| Formula | Case | Theory | Remark | Result |
|---|---|---|---|---|
| decomposition of surface-bound NiO(CH₂CHCH₂) to surface-bound Ni(CH₂CHCH₂) and oxygen adatom on Ni(111) | - | rev-vdW-DF2 | the saddle has no imaginary mode on a rigid slab | Ni-O separation at the saddle point for the dissociating bond 2.66 Å; net adsorbate charge at the transition state from Bader analysis -0.94 e; ZPE correction to the forward barrier -0.03 eV |
| the reaction Ni(acac)* → Ni* + acac* on Al/Ni-terminated NiAl(110) | acac: acetylacetonate | rev-vdW-DF2 | - | Ni-O separation at the saddle point for the dissociating bond 2.27 Å; transition-state imaginary-mode wavenumber with immobile slab atoms, sign dropped 26 cm⁻¹; net adsorbate charge at the transition state from Bader analysis -1.34 e; ZPE correction to the forward barrier -0.05 eV |
| the reaction Ni(NO)* → Ni* + NO* on Ni-terminated δ-Ni2Si(100) (axes b < a < c) | - | rev-vdW-DF2 | an earlier saddle may be higher | Ni-O separation at the saddle point for the dissociating bond 2.51 Å; transition-state imaginary-mode wavenumber with immobile slab atoms, sign dropped 95 cm⁻¹; net adsorbate charge at the transition state from Bader analysis -0.35 e; ZPE correction to the forward barrier -0.02 eV |